Calculated properties

| formula | case | method | remark | result |
|---|---|---|---|---|
| 5-layer stack of BN in Ab Ca Bc Ab Ba stacking | stacking notation starts at the bottom, capitals mark anions | optB86b-vdW | not checked against measurements; this method probably binds layers somewhat too strongly | interlayer binding energy per unit area per interface 25.49 meV/Å^2 |
| stack of α-In2Se3 (fourfold side up), α-In2Se3 (fourfold side down) and α-In2Se3 (fourfold side down) (bottom to top) in AcBbA BaAcB AbBcA stacking | stacking notation starts at the bottom, capitals mark anions | rev-vdW-DF2 | not checked against measurements; rough, as the gap is nearly or fully closed; sensitive to the choice of valence shells | interlayer binding energy per unit area per interface 16.28 meV/Å^2 |
| SnSSe (Se-Sn-S from the bottom) on ZrSe<sub>2</sub> bilayer sliding from AbC AbC to AbC BcA stacking | stacking notation starts at the bottom, capitals mark anions, common in-plane lattice imposed on the layers | optB86b-vdW | not checked against measurements; sensitive to the choice of valence shells | interlayer binding energy, AbC AbC stacking 22.19 meV/Å^2; energy barrier for sliding out of AbC AbC stacking 26.65 meV per unit cell; E<sub>b</sub> per area for sliding from AbC AbC stacking order 2.180 meV/Å^2; sliding barrier starting from the AbC BcA stacking configuration 6.58 meV per unit cell; ideal interlayer shear strength for sliding from AbC AbC stacking 418 MPa |
| bilayer of GaSe-type GaInS2 (S-Ga-In-S from the bottom) on PtSe2 sliding from AbC AccA to AbC BaaB stacking | stacking notation starts at the bottom, capitals mark anions, common in-plane lattice imposed on the layers | DFT (LDA) | not checked against measurements; the LDA lacks long-range dispersion | interlayer binding energy (in AbC BaaB stacking) 11.16 meV/Å² |
| 4L WS<sub>2</sub> (AbA/BcB/AbA/BcB) | stacking notation starts at the bottom, capitals mark anions | optB86b-vdW | not checked against measurements; this method probably binds layers somewhat too strongly | interlayer binding energy per unit area per interface 25.05 meV/Å^2 |
| ML PtS<sub>2</sub>/ML Ga<sub>2</sub>S<sub>3</sub> vdW heterostructure (Ga<sub>2</sub>S<sub>3</sub> in the polar α-In<sub>2</sub>Se<sub>3</sub> phase) | 1×1 on 1×1 supercell, polar layer strained to match, polarization pointing away from PtS<sub>2</sub>, which sits on the sixfold-coordinated side | optB86b-vdW | not checked against measurements; this method probably binds layers somewhat too strongly | interlayer cohesive energy 21.90 meV/Å^2 |